According to ωB97X-D3(BJ), the gas-phase abstraction SiH(CH3)3 + H → Si(CH3)3 + H2 has an entropy of reaction at 298 K and 1 bar of 21.8 J/(mol K) and a ZPE contribution to the enthalpy of reaction of 2.1 kJ mol⁻¹.